DFT results

Formula, Space group, System, Theory, Isotropic ¹³C hyperfine coupling a [MHz], Axial ¹³C hyperfine coupling b (A∥ = a + 2b) [MHz], Net spin on the atom (in its Voronoi cell) [electrons]
3C-SiC, F-43m, "Ag on Si's site, 3C polytype, charge +1, spin 1, about C3v symmetry, nucleus: C with 4 Si at 1.88 to 1.89 Å, 2.91 Å from the atom with the most spin, mean of 6 alike", PBEsol on HSE06 geometries, 6.23, 2.33, 0.043